Compound, System, Method, Remark, Result
Ti_Hf defect in a free-standing 1T-HfS2 monolayer, -, dielectric-dependent range-separated hybrid r²SCAN, a charge is only barely stable, q at EF = E_VBM + Eg/2 0.00 e; highest stable charge state 2 e; most negative stable charge state -2 e
adsorbate-free monoclinic WO3(001) surface, "ordered monolayer of the carboxylic acid C9H18O2 (R-COOH → RCOO* + H*, R = octyl, H* on a surface anion), 3.69 molecules per nm², 2 per cell", rev-vdW-DF2, "not checked against measurements; protons moved, so the layer isn't quite the equation's product", energy change per molecule on reaction of the gas with the uncoated surface (negative if energy is released) -1.87 eV; area-normalized reaction energy with respect to the uncoated substrate and the vapor (negative values favorable) -6.9 eV/nm²